crystal & symmetry & case & functional & result & lab value \\
\hline
orthorhombic Al$_5$P$_2$Sb$_3$ & Imm2 & - & mTASK & theoretical minimum direct band gap 1.749 eV & - \\
rhombohedral HfTeH$_2$ & R3m & - & DFT-PBEsol & mean atomic volume 13 Å³/atom & - \\
rhombohedral InS & R$\bar{3}$m & - & r2SCAN+D3(BJ) & theoretical E$_g$ 1.2 eV & InS (orthorhombic, Pnnm): band gap = 1.9 eV \\
zinc-blende SiGe & - & +2.25% strain along the [110] axis, no transverse cell relaxation & DFT-PBEsol & theoretical minimum direct band gap 1.306 eV & - \\